Calculated properties

When the reaction cyclo[CH(SiH3)CHCHCHCH]* → cyclo[CH(SiH2)CHCHCHCH]* + H* on Ni/Si-terminated NiSi(010) (axes b < a < c) is calculated with rev-vdW-DF2 (remark: not checked against measurements), the ΔrE for separately adsorbed species is -0.44 eV. We ran r²SCAN on F trapped at a vacancy of N in V2N in P-31m (the lowest of the inequivalent N sites, F next to 6 V, including the vacancy's formation, F taken from HF with release of H2, removed N referred to the pure element) (remark: not checked against measurements) and found that its solution energy E_sol excluding zero-point energy is 4.74 eV and its heat of solution with zero-point correction is 4.68 eV. When a strontium–tantalum defect pair (Sr_Zr–Ta_Zr) in monoclinic zirconia in P21/c, no. 14 (charge 0, spin 1/2, about C1 symmetry, nucleus: Zr with 7 O at 2.04 to 2.31 Å, 3.91 Å from the atom with the most spin) is calculated with HSE (remark: this charge is never the stable one), the spin-up minus spin-down electron count in the atom's Voronoi cell is 0.006 electrons, the PAW-sphere s spin population of the atom is 0.001 electrons, the net p-electron spin within the atom's projector augmented-wave sphere is 0.002 electrons and the Nd↑ − Nd↓ in the atom's PAW sphere is 0.002 electrons. We ran r2SCAN+rVV10 on zinc cluster (n = 4) on a monolayer MoSe2 support (most favorable lying-down configuration) and found that its shortest Zn-Zn bond length in the cluster is 2.59 Å, its shortest distance to a surface Se atom is 2.96 Å, its cluster net charge from Bader analysis is 0.40 e, its net spin magnetisation of the cluster by Hirshfeld partitioning is 0.0 Bohr magnetons and its cluster adhesion energy referenced to the unrelaxed gas-phase cluster in its supported shape (positive means bound) is 1.28 eV. We ran r2SCAN+rVV10//rev-vdW-DF2 on the dissociation of SiI2* into SiI* and I* on the Si-terminated NbSi2(10-12) surface precovered with 15.6 Si atoms/nm² (surface cell area 1.53 nm²) (remark: not checked against measurements; the surface itself rearranges; the layer rearranges into a lower form than its reference; an adsorbed state may be short-lived; the layer has a lower arrangement that the search missed; the layer is metastable) and found that its ΔrE for separately adsorbed species is -0.59 eV. When an O atom (bonded to 3 Ga; 2.43 Å from the defect) at interstitial H (charge +1; as a hydroxyl; nearest metals Ga at 2.4 Å, Ga at 2.4 Å, Ga at 2.5 Å, Ga at 2.5 Å and Ga at 2.6 Å) in amorphous Ga2O3 is calculated with r²SCAN (remark: not checked against measurements; a learned potential made the glass; without the cell's charged background, about 0.2 eV higher per unit of positive charge; with the core hole its sign may differ), the initial-state contribution to the O 1s binding energy shift from the average over O atoms in the defect-free film is -0.04 eV and the defect-induced initial-state shift in the O 1s binding energy of the same atom is 0.15 eV. When an O atom (of a hydroxyl; neighbours Ga at 2.04 Å (which has 5 O), In at 2.22 Å (6 O), In at 2.41 Å (6 O); H at 0.972 Å; 0.97 Å from the defect) at interstitial H (charge +1; as a hydroxyl; nearest metals Ga at 2.5 Å, In at 2.6 Å, In at 2.8 Å, In at 3.1 Å and In at 3.3 Å) in amorphous In-Ga-Zn-O (In:Ga:Zn = 3:2:1) is calculated with r2SCAN with a full core hole (remark: such values missed their lab check; a learned potential made the glass), the O K-edge XAS onset shift vs. the same atom in the defect-free structure is 2.05 eV and the E_centroid(with defect) − E_centroid(without defect) for the same atom's O K-edge absorption is 0.82 eV. When an ordered monolayer of the amine C10H6F17N (R-NH2 → RNH2*, R = 1H,1H,2H,2H-perfluorodecyl) on bare Pt(111) (3.75 molecules per nm², 1 per cell) is calculated with rev-vdW-DF2 (remark: this kind of calculation missed its lab check; such changes were mostly too negative), the work function difference (coated minus uncoated) is -2.08 eV. When the dissociation of [As(C4H3O6)(OH)3]⁻ into [As(C4H2O6)(OH)3]²⁻ and H⁺ in water (ligand, in any protonation state: L-tartrate) is calculated with DLPNO-CCSD(T)/CBS//B3LYP-D4 plus ωB97M-V/SMD solvation with no outer waters and a literature proton hydration energy (remark: the same calculation in ωB97M-V/SMD missed its lab check; the method's mean absolute error on like measurements is 4.4 log units), the acid dissociation exponent at 25 °C is 6.3. When an individual Re adatom on the bare Ta-terminated (0001) face of θ-phase TaN is calculated with r2SCAN+rVV10 (remark: this method missed its lab check on metal adatoms; the program warned about an electronic state; the slab's magnetism may be an artefact), the ΔE_ads from the free atom (negative = exothermic) is -6.946 eV. When S on P's site in InAlP2 in P-4m2 is calculated with HSE (remark: a charge may not be stable; this method missed its lab check), the (−/+) level relative to the valence band maximum is 2.17 eV and the (−/+) level's depth below the conduction band minimum is 0.09 eV. We ran harmonic transition-state theory on optB88-vdW//rev-vdW-DF2 on the bond-breaking step O3* → O2* + O* on oxygen-precovered ruthenium (0001), 9.8 O nm⁻² (surface cell area 1.02 nm²) (remark: the same calculation in rev-vdW-DF2 missed its lab check on clean surfaces' barriers; any barrier to entering the layer is left out; no saddle was found on the path) and found that its log10 of the probability of reaction per impinging gas molecule at 300 °C, provided the layer does not block it is 0.0. When the band of the skeletal bend at CH bonded to two C and Ru (mixed with the antisymmetric Ru-C stretch of CH bonded to two C and Ru; 2 modes per cell) at the reacting site after the step RuCp2 → Ru(C5H5)* + C5H5* on Ir(111) + 1/4 ML O (fcc hollows, 2×2) (cell area 1.0 nm²) is calculated with r2SCAN+rVV10 (remark: such values missed their lab check in r2SCAN+rVV10; the product may have lower forms), the intensity-weighted band centre (harmonic) is 585 cm⁻¹ and the harmonic freq. (deuterated, H → D) is 517 cm⁻¹. When gaseous Co(vtms)(CO)2(NO) (name: dicarbonyl(nitrosyl)(vinyltrimethylsilane)cobalt) is calculated with ωB97X-D3(BJ), the Co Hirshfeld charge is 0.04 e, the Hirshfeld charge on the vinyltrimethylsilane ligand is 0.05 e, the Hirshfeld partial charge on each coordinated CO is 0.02 e and the Hirshfeld charge on the nitrosyl ligand is -0.13 e. We ran PBEsol on rescaled r2SCAN geometries on a suspended 0.41 nm diameter [001]-oriented nanowire of orthorhombic hafnium disilicide in Cmcm, no. 63 (HfSi2 per period, 3 atoms in total) (remark: not checked against measurements) and found that its formation energy per atom relative to the parent bulk crystal at 0 K is 2.406 eV per atom and its excess energy per unit nominal surface area at 0 K is 2.48 J/m². When an added F atom (bonded to 6 Ti at 2.19 to 2.45 Å; 1.0 Å into the electrode from the electrode's outer plane that the polarization points towards) at F on N's site (1.0 Å into the electrode from the electrode's outer plane that the polarization points towards) in a stack of orthorhombic Hf0.5Zr0.5O2 between TiN(111) electrodes with 5.6 more O per nm² is calculated with r2SCAN ΔSCF (remark: atoms' shifts narrowly missed their lab check; one small model of the interface; the oxide has a head-to-head domain wall), the Fermi-level-referenced F 1s binding energy (calibrated with one measured line) is 687.20 eV. We ran r2SCAN-D4/SMD//B3LYP-D4 on the aqueous cleavage of the Ti-N bond of Ti(OOH)(OH)2-NHTi(OH)3 (a cluster model of titanium nitride in peroxide) by F⁻ (3 further explicit waters, etchant at 1 mol/L, a path on which the metal first binds the new group) (remark: this method missed its lab check; the metal has fewer neighbors than in many solids, so may react far more easily than its film; the metal may hold too few waters; ωB97M-V's barriers on metals are below measured ones; forms with a further bridge, which can be much lower, were left out) and found that its effective activation Gibbs energy at 25 °C (maximum rise above the lowest preceding minimum, reactants included) is 19.8 kJ mol⁻¹ and its log10 k (Eyring, per bond, k in s⁻¹, 25 °C, 1 M etchant) is 9.3. We ran HSE06 + one-dimensional multiphonon theory on copper at the silicon position in beta-silicon carbide (spin-polarized, total moment 3 μB at charge state 0 and 2 μB at charge state -1) (remark: the spin is unsure; the carrier changes its orbital on the way; from an extrapolated curve; other routes probably dominate; such values missed their lab check badly, and real capture can be far faster) and found that its direct NMP electron capture cross section, 300 K, charge state 0 is 6.1e-18 cm², its direct NMP electron capture cross section, 150 K, charge state 0 is 5.3e-18 cm², its direct NMP electron capture cross section, 450 K, charge state 0 is 9.1e-18 cm², its nonradiative electron capture coefficient at 300 K, direct multiphonon emission, for a center initially in charge state 0 is 1.3e-10 cm³/s, its apparent activation energy for thermally activated electron capture, from σn(T) near 300 K, capture at charge 0 is 0.02 eV and its hole capture cross section by direct multiphonon emission at 300 K for the defect in charge state -1 is 3.7e-20 cm². We ran HSE on vanadium at the aluminum position in aluminum nitride (charge +1, spin 1/2, about Cs symmetry, nucleus: Al with 4 N at 1.87 to 1.92 Å, 3.15 Å from the atom with the most spin, mean of 2 alike) (remark: sensitive to the k-mesh; the isotropic part lacks core polarization) and found that its isotropic ²⁷Al HFCC is 12.3 MHz and its b(²⁷Al) = (A∥ − A_iso)/2 is 1.27 MHz. When the bound B–vacancy pair, with the vacancy on the Ru site, in tetragonal ruthenium dioxide in P42/mnm, no. 136 (B adjacent to 3 O, counting the cost of creating the vacancy, α-rhombohedral boron as B source, pure Ru as sink for the removed atom) is calculated with PBEsol on rescaled r2SCAN geometries (remark: not checked against measurements; run without spin, though r2SCAN would give the crystal moments), the solution energy E_sol excluding zero-point energy is -1.20 eV. We ran r2SCAN+rVV10 on the reaction Mg(C2H5)* + F* + Zn(C2H5)2(g) → Mg(C2H5)2* + ZnF(C2H5)(g) at a top Mg atom (originally bonded to 5 F) on (110) MgF2 surface (1.58 nm² surface cell) (remark: not checked against measurements) and found that its ligand uptake energy (negative = exothermic) is 2.54 eV. We ran HSE on a magnesium–titanium defect pair (Mg_Hf–Ti_Hf) in m-hafnium oxide (ground-state structure at each charge state q) (remark: the pair may not be bound; not checked against measurements) and found that its (3−/2−) level relative to the valence band maximum is 4.35 eV, its dε(-2/-3)/dP, referenced to the VBM is 28 meV/GPa and its pressure coefficient of the depth of the (-2/-3) charge transition level below the conduction band edge is -27 meV/GPa. We ran B3LYP-D4/C-PCM with no outer waters on aqueous [Mg(C6H6O7)(H2O)3] (octahedral, singlet, ligand bound by 1 alcohol OH and 2 carboxyl O, protonated at carboxyl O and coordinated alcohol O; ligand, in any protonation state: citrate) and found that its highest normal-mode frequency (harmonic) is 3837 cm⁻¹. When the reactant complex for protolysis of Cu(acac)2 by (CH3)3CNH2 in the gas phase, releasing Hacac and leaving Cu((CH3)3CNH)(acac) (doublet; Hacac: acetylacetone (enol), acac: acetylacetonate) is calculated with ωB97X-D3(BJ), the copper–oxygen distance for the bond that the reaction cleaves is 1.95 Å, the Mayer bond order of the Cu–O bond broken in the reaction is 1.08, the hydrogen–nitrogen distance for the bond that the reaction cleaves is 1.02 Å, the Mayer bond order of the H–N bond broken in the reaction is 0.97, the distance between the Cu and N atoms that become bonded in the reaction is 2.32 Å and the Mayer bond order of the Cu–N bond formed in the reaction is 0.21. We ran HSE06 ΔSCF on r2SCAN+rVV10 geometries on a surface O atom (bonded to H and Zn; accepting an H bond from O; 0.2 Å above the adsorbate-free surface's top heavy atom) beside the adsorbed product of the step O-H* + SnBr4 → O-SnBr3* + HBr on hydroxylated wurtzite ZnO(0001) surface with 5.6 OH per nm² in bridge sites (coverage 0.92 × 10¹⁴ cm⁻²) (remark: its lab check passed, but had no case like this; the slab has an unscreened polarization field; the slab's own field lowers the top's lines by roughly 0.2 eV against the substrate's; the product may have lower forms) and found that its O 1s binding energy (referenced to the vacuum level of the adsorbate-free surface, calibrated to one measured line) is 534.20 eV and its O 1s binding energy shift relative to the substrate peak is 1.08 eV. When a Ga atom (bonded to 5 O; to 4 O without the defect; 3.15 Å from the defect) at an O vacancy holding one H (charge +1; as H on metal; the missing O was bonded to 3 Ga; nearest metals Ga at 1.7 Å, Ga at 2.7 Å, Ga at 2.8 Å, Ga at 3.1 Å and Ga at 3.4 Å) in amorphous Ga-Zn oxide (Ga:Zn = 5:1) is calculated with r²SCAN (remark: such values missed their lab check; a learned potential made the glass), the C_Q(⁷¹Ga) is -15.4 MHz and the electric field gradient asymmetry parameter is 0.61. When a P vacancy near the Al2O3/InP(001) (In-terminated) interface (2.0 Å deep in InP, measured from interface 1 (upper cation-terminated (001) face of InP against Al2O3), 4 In neighbours) is calculated with HISS (remark: one site in one model; a metastable level in HSE06; the same calculation in HSE06 missed its lab check), the +3/+2 trap level above the InP valence band edge is 0.73 eV. When antipolar o-ZrO2 (Pbca) with 3.12% Zn cation substitution compensated by 1.56% vacancies on the O sublattice (film constrained in plane to the (111) net of the polar phase, biaxially strained by 0%, own lowest-energy orientation, alloy modeled by one Zr31ZnO63 SQS) is calculated with r2SCAN+rVV10, the unit-cell volume per cation site is 33.82 Å^3 and the σ∥ (mean in-plane stress, tensile positive) is 1.7 GPa. We ran PBEsol on r2SCAN geometries on vacancy-mediated cadmium diffusion in trigonal ditungsten carbide in P-31m, no. 162 (at a W lattice site with a paired W vacancy, rich limits bounded by the pure elements or by spontaneously forming vacancies, no competing compounds included) (remark: the same calculation in r2SCAN missed its lab check; diffusion in real samples may be far faster) and found that its Q with thermal equilibrium vacancies (W-rich limit) is 4.90 eV and its Q with thermal equilibrium vacancies (C-rich limit) is 4.80 eV. We ran RPBE//r2SCAN+rVV10 on the etch step (*Si)2(*SiF)SiF + CF2(g) → (*Si)(*SiF)SiF-CF2-*Si (CF2 inserting into the Si-Si back bond) on Si(100)-(2×1), with one F on each dimer atom (1.18 nm² cell) (remark: r2SCAN+rVV10 missed its lab check on barriers; a barrierless path may exist; a lower path may exist) and found that its intrinsic activation barrier (referenced to the adsorbed reactants) is 0.52 eV, its saddle-point energy relative to the separated-reactant asymptote is 0.70 eV, its Ea (reverse) is 1.53 eV and its overall Ea (max. rise from any state to a later state) is 0.70 eV. When an unsupported 6-cation-layer HfO2 (111) slab cleaved from the monoclinic P21/c phase (clean surfaces, 1 substitutional Si for Hf in a 49 Å² lateral cell, dopants in the outermost cation layer) is calculated with r2SCAN+rVV10 (remark: not checked against measurements), the energy of solution of silicon from α-cristobalite, releasing monoclinic HfO2 is 0.380 eV per Si and the change in vacuum-level offset upon doping (face nearer the dopants minus far face) is 0.33 eV. We ran detailed balance with unit sticking on rev-vdW-DF2 on RuCp2 adsorbed on Al/Ru-terminated RuAl(110) (remark: this method missed its lab check on binding energies) and found that its log₁₀ of the desorption rate coefficient in s⁻¹ at 200 °C is 7.4, its log₁₀ of the desorption rate coefficient in s⁻¹ at 300 °C is 9.0 and its log₁₀ of the desorption rate coefficient in s⁻¹ at 400 °C is 10.0.